Within r2SCAN+SOC, TaWNb₂Si₄P₄ (I4mm, tetragonal) is found to have an E_f of -0.57 eV per atom. Na₂CuBi₃ZrS₈ (C2/m, monoclinic) was studied in DFT (PBEsol), where its E_f equals -0.77 eV per atom.